Computed values

Mg3Au2Zn (Cmmm, No. 65) by DFT-r2SCAN -> 44 component of the elastic stiffness tensor in Voigt notation 61.0 GPa, 55 component of the elastic stiffness tensor in Voigt notation 60.8 GPa, 66 component of the elastic stiffness tensor in Voigt notation 11.2 GPa
NdZn11 (I41/amd) by DFT-r2SCAN -> shear modulus 57.8 GPa, tensile modulus 144 GPa, lateral contraction ratio ν 0.25, theoretical density 7.72 g cm⁻³, bulk modulus under hydrostatic loading 94.9 GPa, A^U 0.04
Ag3ClF4 (Cc, No. 9) by DFT-HSE06 -> theoretical band-gap energy 0.75 eV
LaAu2AlSi (P4/nmm, No. 129) by DFT-r2SCAN -> mean atoms-in-molecules (AIM) basin volume for La 21.6 Å^3, mean atoms-in-molecules (AIM) basin volume for Au 27.3 Å^3, mean atoms-in-molecules (AIM) basin volume for Al 8.9 Å^3, mean atoms-in-molecules (AIM) basin volume for Si 15.6 Å^3
CsCuNpSe3 (Cmcm) by r²SCAN+rVV10 -> magnitude of C_Q(Cu) 3.27 MHz, highest Cu NQR frequency 1.70 MHz
RbCuCl2F (I4/mcm, No. 140) by DFT-HSE06 -> theoretical smallest valence-to-conduction band separation at the same k-point 3.42 eV
Y3BiP2 (P-3m1, No. 164) by r²SCAN+rVV10 -> mean atomic volume 25.2 A^3/atom
Na2LaSbS4 (Imma, No. 74) by DFT-r2SCAN -> E_form -1.44 eV per atom
La3Cu2In9 (Immm, No. 71) by DFT-r2SCAN -> occupation n_5s per In atom 1.1, barycentre of the filled part of the In 5s band referenced to the Fermi energy -5.92 eV, occupation n_5p per In atom 2.1, barycentre of the filled part of the In 5p band referenced to the Fermi energy -2.94 eV
Pt2HfSi (Cmcm, No. 63) by DFT-r2SCAN -> mean Bader charge on platinum atoms -1.31 e, mean Bader charge on hafnium atoms 1.90 e, mean Bader charge on silicon atoms 0.71 e
Ba3PuTi2O9 (P-3m1, No. 164) by r²SCAN shifted to the HSE06 gap -> optical absorption edge at 1 μm⁻¹ (direct transitions only) 3.21 eV, theoretical onset–gap separation (E_onset − E_gap) 0.00 eV, optical absorption edge at 10 μm⁻¹ (direct transitions only) 3.62 eV, 589 nm absorption coefficient due to k-conserving transitions 0.00 per μm, limiting efficiency of a 0.5-micrometre-thick solar cell based on the direct absorption spectrum 2.5 %
La4CO2S (P2/m, No. 10) by DFT-r2SCAN -> unscreened Drude plasma frequency ħω_p 4.11 eV, smallest eigenvalue of the unscreened plasma frequency tensor 3.75 eV, lowest plasmon energy 12.54 eV, plasmonic FOM (−Re ε/Im ε) at 633 nm 0.05, solar-weighted absorptance of an optically thick sample 57 %, visible transmittance T_vis at a film thickness of 10 nm 70 %
Mg3Al2Se6 (R3, No. 146) by r²SCAN+rVV10 -> m_e* in the ab plane 0.27 m₀, m_e* along c 0.24 m₀
La2C2Cl (C2/c, No. 15) by DFT-r2SCAN -> volume-normalised absorption cross-section of a small spherical particle in water over 400–700 nm 31 μm²/μm³, volume-normalised absorption cross-section of a small spherical particle in water over 700–1350 nm 5.2 μm²/μm³
α-mercurous molybdate (C2/c, No. 15) by r²SCAN+rVV10 -> electron effective mass at 23° from the normal to the ab plane 0.26 m₀, electron effective mass along b 1.5 m₀, effective mass of electrons in the [10−1] direction 3.5 m₀
La3Mn2Sn7 (Cmmm, No. 65) by DFT-r2SCAN -> Mn-site μ_spin magnitude (incl. SOC) 3.54 Bohr magnetons